First-principles data

crystal & system & method & electronic density of states near the Fermi level (within about 0.2 eV) [states/eV per atom] \\
\hline
MgYAuAg & (110) slab, about 7 Å thick, with Hg for the outermost Ag & TM & 0.771 \\